formula & case & method & result \\
\hline
first transition state in the aqueous cleavage of the Si-O bond of Si(OH)-O at a corner of the cube Si8O12, whose other corners bear H (a cluster model of SiO2) by F⁻ & 3 further explicit waters, etchant at 1 mol/L, associative path; at this point: Si-F forms & ωB97M-V/SMD//B3LYP-D4 & Wiberg index of the developing Si···F bond 0.21 \\
intermediate in the aqueous cleavage of the Si-F bond of Si(OH)3-F by acid hydrolysis with H3O⁺ & 4 further explicit waters, etchant at 1 mol/L, associative path; at this point: adduct & ωB97M-V/SMD//B3LYP-D4 & Wiberg index of the scissile Si–F bond to the leaving group 0.52; net atomic charge of the silicon centre from intrinsic atomic orbitals 1.94 e; leaving F atom charge (IAO) -0.64 e \\